the gas-phase ion-pair formation e⁻ + AsCl2(NEt2) → AsCl(NEt2)⁺ + Cl⁻ + e⁻
functional: PBE0-D3(BJ)//ωB97X-D3(BJ)
remark: not checked against measurements
thermochemical threshold energy at 0 K: 6.43 eV

dimerized Si(100)-(2×1) surface saturated with one H atom per dimer atom, full inhibitor layer of ethanol (bound by EtOH → C2H5O* + H*, opening a bond of the surface), 1.18 nm² supercell, coverage of 3.4 molecules/nm²
functional: rev-vdW-DF2//r²SCAN+rVV10
remark: r2SCAN+rVV10 missed its lab check on layers' densities and losses; this layer may not form
mean reaction energy per molecule: -0.72 eV
reaction energy of putting back the most weakly held molecule: -0.51 eV